Calculated properties

Task: estimate the r²SCAN+rVV10 with HSE06 band edges result for cubic NaH(100) on cubic BaSnO<sub>3</sub>(100).
Answer: valence band offset (NaH relative to BaSnO<sub>3</sub>) 1.88 eV and conduction band offset (NaH relative to BaSnO<sub>3</sub>) 4.19 eV

Q: What does r²SCAN+rVV10 with HSE06 band edges give for I41/a CaZnF4(112) on Fm-3m GeTe(111)?
A: The valence band offset (CaZnF<sub>4</sub> relative to GeTe) is -5.26 eV and the conduction band offset (CaZnF<sub>4</sub> relative to GeTe) is 2.28 eV.

Task: estimate the r²SCAN+rVV10 result for SnO<sub>2</sub>(110) (rutile structure) covered by CuPd(110) (remark: this method failed a lab check: a work of adhesion's change between two substrates).
Answer: work of interfacial separation per unit area 1.61 J m-2, adhesion work (no more than twice the surface energy of the metal) 1.61 J m-2 and wetting angle θ 100 °

Q: What does r²SCAN+rVV10 with HSE06 band edges give for a hexagonal CoSn(10-10) contact on orthorhombic ZnGeN<sub>2</sub>(120) (remark: this method failed a lab check: a barrier's change between two metals on one substrate)?
A: The n-type barrier height is 1.42 eV and the p-type barrier height is 1.84 eV.